DFT results

## aqueous cleavage of the Hf-O bond of Hf(OH)3-OTi(OH)3 (a cluster model of doped or mixed HfO2) by HF, extra explicit waters: 3, etchant: 1 M, path: new group binds to the metal first
r2SCAN-D4/SMD//B3LYP-D4 results
remark: this method missed its lab check; includes the metal's uptake of water; the metal may hold too few waters; forms with a further bridge, which can be much lower, were left out
Gibbs energy change ΔG for forming the prereaction complex from the separated reactants at 25 °C: -58.5 kJ mol⁻¹
ΔG‡(TS1) vs. separated reactants (Hf–F formation, 25 °C): -27.6 kJ mol⁻¹
ΔG for forming the first intermediate, with the bond unbroken and a new non-water ligand on the metal, from the separate reactants at 25 °C: -93.6 kJ mol⁻¹
G(TS2) − G(separated reactants) for H transfer at 25 °C: -53.3 kJ mol⁻¹
relative Gibbs energy ΔG of INT2 (bond uncleaved, incoming non-water group bound to the metal, 25 °C, separated reactants as zero): -70.1 kJ mol⁻¹
free energy at 25 °C of the third activated complex (cleavage of the Hf-O bond) with the separated reactants taken as zero: -29.5 kJ mol⁻¹